First-principles data

With r2SCAN+rVV10, we obtain for Ge3Te4 (No. 166) (remark: without scattering by electrons; metallic, and in good metals electrons carry most of the heat; the lattice part leaves out scattering by electrons, so may be too high) a charge-carrier thermal conductivity LσT at 300 K calculated with r²SCAN of 10.00 W/m-K and a r2SCAN BTE lattice thermal conductivity along c at 300 K of 0.56 W/m-K.
Calculations on AgKO (No. 139) with r²SCAN yield a total magnetic moment per atom of 0.0 μB/atom.
With r²SCAN, we obtain for Ti2Si (No. 140) an atomic volume of 15 Å³ per atom.
Calculations on columbite Nb2MgO6 with r²SCAN yield a lattice thermal conductivity κa at 600 K from r2SCAN BTE calculations of 2.92 W/m-K, a r2SCAN lattice thermal conductivity κL in the b direction at 600 K from the phonon Boltzmann equation of 2.72 W/m-K, a r2SCAN BTE lattice thermal conductivity along c at 600 K of 4.34 W/m-K, a phonon mean free path at which the normalized cumulative κL reaches 0.5 (BTE with r2SCAN, T = 600 K) of 15.1 nm, a mean κ_lat at 600 K with no phonon–isotope scattering (r2SCAN phonon BTE) of 3.34 W/m-K and a τ_4ph⁻¹/τ_tot⁻¹ for heat-carrying modes (r2SCAN-BTE, T = 600 K) of 6.7 %.
Calculations on the (102) surface of MnGaAl (Amm2) with r²SCAN yield an E_surf of 1.4 J/m^2.
Calculations on VMnO4 (No. 62) with r2SCAN+U yield a calculated bandgap energy of 0.9 eV.
Calculations on AgBSe2 (No. 122) with HSE yield a calculated bandgap energy of 2.6 eV.
With r²SCAN, we obtain for MoN (No. 194) a formation energy from the elements of -0.5 eV atom⁻¹. Experimentally, MoN (phase not stated) has a formation enthalpy of -0.363 eV/atom.
With r²SCAN, we obtain for CrB-type NbB (Cmcm) a D_calc of 7.54 g cm⁻³, an E_compound − E_competing phases of -49 meV/atom, a crystal binding energy relative to isolated atoms of 7.14 eV atom⁻¹ and a N(EF) of 0.23 per eV per atom. In the lab, it shows a density of 7.5 g/cm³.
Calculations on Sn2CuAs3 (No. 9) with Boltzmann equation in r2SCAN+rVV10 yield a fractional contribution of intermode tunnelling to κph at T = 300 K from the phonon Boltzmann equation in r2SCAN of 1.35 % and an average frequency-normalised phonon linewidth at 300 K (Boltzmann transport, r2SCAN) of 1.16 %.
With Boltzmann equation in PET-MAD, on a structure that the potential relaxed and DFT didn't, we obtain for LuYO2S (P3m1) (temperature: 300) a wave-like tunneling fraction of κL at 300 K from the Boltzmann transport equation with a machine learning potential of 0.73 %, a 4ph share of the total scattering rate of heat-carrying phonons at 300 K (phonon BTE with an ML potential) of 4.0 %, a phonon mean free path at 50% cumulative lattice thermal conductivity at 300 K (BTE, machine-learning potential) of 50.2 nm, a lattice thermal conductivity κa at 300 K (Boltzmann transport, ML potential) of 13.81 W/m-K, a κph,b (300 K, MLIP + BTE) of 13.81 W/m-K and a phonon thermal conductivity along the c axis at 300 K from the BTE with an ML potential of 9.23 W/m-K.
With AMSET without the carriers' screening of phonons (r2SCAN's bands fitted to HSE06's, with spin-orbit coupling), we obtain for MoSc2O6 (No. 150) (temperature: 900, bands: hse06, carriers: electrons, doping: 19) an AMSET-calculated electron mobility μe at 900 K of 1 cm²/Vs, a μe (AMSET, 900 K, second-best axis) of 1 cm²/Vs, a Fröhlich scattering fraction for electrons in the impurity-free crystal at 900 K of 100 %, a polar optical phonon scattering rate of electrons in the pure crystal at 900 K of 742.9 per ps, an AMSET-calculated mobility at 900 K for an electron concentration of 10¹⁹ cm⁻³ of 1 cm²/Vs and an electron conductivity σn at 900 K (10¹⁹ electrons/cm³, AMSET) of 1 S/cm.
With r2SCAN+rVV10, we obtain for Hf4CO (P21/c) a D_calc of 13.19 g cm⁻³, an E_compound − E_competing phases of 58 meV/atom, a crystal binding energy relative to isolated atoms of 7.55 eV atom⁻¹ and a N(EF) of 0.30 per eV per atom.
With GGA-PBEsol, we obtain for the (102) surface of Ni2CaGe2 (No. 139) (no spin) an E_surf of 1.3 J/m^2.
With r2SCAN+U, we obtain for Cr2O5P (No. 15) a D_calc of 3.99 g cm⁻³ and an E_compound − E_competing phases of 40 meV/atom.
Calculations on NaCs2AsBr6 (No. 225) with r2SCAN+rVV10, without spin-orbit coupling, over all directions yield an effective mass of electrons of 0.44 m0.
Calculations on TaSr2N3 (No. 15) with G₀W₀@r2SCAN yield a calculated G0W0 direct quasiparticle gap of 3.87 eV.
Calculations on ZnCdHg2S4 (No. 121) with HISS yield a calculated HISS band gap of 1.80 eV and a calculated HISS minimum direct gap minus fundamental gap of 0.00 eV.
With r²SCAN, we obtain for AuGeTe (No. 31) (wavelength: 633, thickness: 10) a minimum plasma frequency over polarization directions of 2.04 eV, a median-to-maximum ratio of the plasma frequencies along the three principal axes of 0.76, an optical transmission window width above the lowest-energy plasmon of 0.00 eV, a 633 nm reflectivity of 52 %, a negative of the ratio of the real to the imaginary part of the permittivity at 633 nm of 0.00 and a lightness L* of 78.
Calculations on Y2Sr2O5 (No. 64) with HSE yield a formation energy from the elements of -3.2 eV atom⁻¹.
With r2SCAN+U, we obtain for Ta2Cr2O11 (No. 11) a formation energy from the elements of -2.3 eV atom⁻¹.
With r²SCAN, we obtain for HgP (No. 166) an atomic volume of 24 Å³ per atom.
With HSE, we obtain for Cd4HgO5 (No. 87) a calculated bandgap energy of 0.0 eV.
Calculations on the (010) surface of PdCa3Si3 (No. 63) with r²SCAN yield a work function φ of 2.1 eV.